First-principles data

FePt, (110) thin film, around 8 angstroms thick, outermost iron swapped out for molybdenum | WC (remark: doubtful) | magnetic moment per atom 0.5 μB per atom
PS3Ti (R-3), atomically thin sheet, 2 layers thick | PBE+D3(BJ) (remark: doubtful) | magnetic moment per atom 0.1 μB per atom
D03 Fe3Si(110) surface, 4.0 Å thick | DFT (PBE) | magnetic moment per atom 1.7 μB per atom
Co3Ir (Pm-3m) | r2SCAN meta-GGA | magnetic moment per atom 1.6 μB per atom
MnZn (Pm-3m) | DFT-LDA (remark: not the ground state) | magnetic moment per atom 1.3 μB per atom
Ni(001) surface (Fm-3m), 5.3 Å thick | DFT (PBEsol) | magnetic moment per atom 0.7 μB per atom
ordered Hf0.5Zr0.5Fe2 (P-6m2) | DFT (PBE) | magnetic moment per atom 0.9 μB per atom
CdO, (110) film, about 9 Å thick, with Cu for the outermost Cd | WC | magnetic moment per atom 0.0 μB per atom
AlCo (P-6m2) | DFT (PBEsol) | magnetic moment per atom 0.3 μB per atom
O4TiV (P21/m) | revTPSS | magnetic moment per atom 0.2 μB per atom
Co3Fe, (001) thin film, ~8 Å slab cut parallel to {111} of the cubic parent structure, with Cu occupying the outermost Fe sites | rSCAN | magnetic moment per atom 1.4 μB per atom
AsLiMn(100) surface (P4/nmm), 9.6 Å thick | DFT-LDA (remark: not the ground state) | magnetic moment per atom 0.7 μB per atom
cattierite (CoS2) | DFT (PBEsol) | magnetic moment per atom 0.3 μB per atom [experiment: saturation moment per atom 0.28 μB (pyrite)]
F4V (P21/c), atomically thin sheet, 2 layers thick | DFT-LDA | magnetic moment per atom 0.2 μB per atom
L12 FeNi3(111) surface (Pm-3m), 6.0 Å thick | DFT (PBEsol) | magnetic moment per atom 1.2 μB per atom
FeGa(110) surface (Pm-3m), 6.1 Å thick | DFT (PBEsol) | magnetic moment per atom 0.9 μB per atom
CoAg (R-3m), (10-10) surface, 5.4 Å film | DFT (PBEsol) | magnetic moment per atom 0.9 μB per atom
ordered Zn0.5Cd0.5Ni2O4 (F-43m) | HSE06 hybrid DFT | magnetic moment per atom 0.3 μB per atom
CuMnSe2 (R-3m) | DFT (PBE) | magnetic moment per atom 1.0 μB per atom
L11 CuNi(10-10) surface, 5.0 Å thick | DFT (PBEsol) (remark: doubtful) | magnetic moment per atom 0.1 μB per atom
CdMnSSe(11-20) surface (R3m), 3.8 Å thick | DFT-LDA (remark: not the ground state) | magnetic moment per atom 1.2 μB per atom
CoPd(11-20) surface (P-6m2), 7.9 Å thick | DFT (PBE) | magnetic moment per atom 1.1 μB per atom
AsMn(100) surface (Pnma), 10.8 Å thick | DFT (PBEsol) | magnetic moment per atom 1.2 μB per atom
Cl2Fe (R-3m), atomically thin sheet, 2 layers thick | rev-vdW-DF2 | magnetic moment per atom 1.3 μB per atom
AlGeMn, (001) thin film, around 12 angstroms thick, outermost aluminum swapped out for indium | DFT (PBEsol) | magnetic moment per atom 0.5 μB per atom
MnSe2(001) surface (Pa-3), 11.6 Å thick | r2SCAN meta-GGA (remark: not the ground state) | magnetic moment per atom 1.0 μB per atom
hcp Co(10-10) surface, 8.6 Å thick | DFT (PBE) | magnetic moment per atom 1.7 μB per atom
O2Ti, (001) thin film, around 9 angstroms thick, outermost oxygen swapped out for selenium | DFT (PBE) | magnetic moment per atom 0.1 μB per atom
CuO2Zn, (110) thin film, ~8 Å thick ({110} of the parent tetragonal lattice), outermost Cu replaced by Mg | HSE03 | magnetic moment per atom 0.1 μB per atom
CoCs2F6Li (R-3m) | DFT (PBEsol) | magnetic moment per atom 0.4 μB per atom
CsMn2P2(101) surface (I4/mmm), 10.9 Å thick | revPBE | magnetic moment per atom 0.9 μB per atom
Co3Ir2(001) surface (Immm), 19.4 Å thick | DFT (PBE) | magnetic moment per atom 1.1 μB per atom